First-principles data

- Pt3Al (I4/mcm), (101) surface, 6.7 Å film: PBE work function 5.20 eV